transition-state theory on ωB97M-V//r²SCAN+rVV10 run on Si-H/NH-terminated β-Si3N4(0001) (6.0 and 6.0 nm⁻², respectively), reaction N-H* + Ru(dmbd)(CO)3 → N-Ru(CO)3(dmbd·H)* (Ru(dmbd)(CO)3 = tricarbonyl(2,3-dimethylbutadiene)ruthenium), 1.50 nm² surface unit cell, gas-phase pressure of 10 Pa (remark: r2SCAN+rVV10 missed its lab check on sticking probabilities; a lower path may exist; with estimated vibrations) finished: log10 of the net rate per site in s⁻¹, ignoring competing reactions (150 °C) = -32.5, log10 of the net rate per site in s⁻¹, ignoring competing reactions (250 °C) = -26.4, log10 of the net rate per site in s⁻¹, ignoring competing reactions (350 °C) = -22.3, log10 of the net rate per site in s⁻¹, ignoring competing reactions (450 °C) = -19.3
transition-state theory on r²SCAN+rVV10 run on bare cubic TaN(100), distorted, reaction Ru(acac)3 → Ru(acac)2* + acac* (Ru(acac)3 = tris(acetylacetonato)ruthenium), 1.54 nm² cell, gas at 10 Pa (remark: this method missed its lab check on sticking probabilities; a structure isn't fully relaxed; crowded by its periodic images; from a constrained structure, not a true saddle; its electronic state is in doubt; the adsorbed molecule has a nearly broken bond; the ideal slab's distortion is peculiar to this cell; with estimated vibrations) finished: log10 of the net rate per site in s⁻¹, ignoring competing reactions (150 °C) = 3.9, log10 of the net rate per site in s⁻¹, ignoring competing reactions (250 °C) = 4.1, log10 of the net rate per site in s⁻¹, ignoring competing reactions (350 °C) = 4.0, log10 of the net rate per site in s⁻¹, ignoring competing reactions (450 °C) = 4.0